compound; symmetry; system; method; remark; result
C; No. 227; Ni_C defect, charge -2, spin 1, about C3v symmetry, nucleus: C with 3 C at 1.48 Å and 1 Ni at 1.77 Å, 1.77 Å from the atom with the most spin; r2SCAN on HSE06 geometries; in a test radical the isotropic part was over 25% off the all-electron value; "¹³C isotropic hyperfine parameter a_iso -4.93 MHz; dipolar ¹³C hyperfine coupling constant T (A∥ = a_iso + 2T) 0.82 MHz"
4H-SiC; P63mc; Be on Si's site next to interstitial O, 4H polytype, charge -1, spin 1/2, on the quasi-cubic site of Si, about Cs symmetry, nucleus: C with 4 Si at 1.86 to 1.90 Å, 2.83 Å from the atom with the most spin, mean of 2 alike; HSE06; -; "¹³C isotropic hyperfine parameter a_iso 17.8 MHz; dipolar ¹³C hyperfine coupling constant T (A∥ = a_iso + 2T) 2.91 MHz; Voronoi spin population of the atom 0.027 electrons; s-orbital spin population in the atom's PAW sphere 0.003 electrons; net p-electron spin within the atom's projector augmented-wave sphere 0.013 electrons"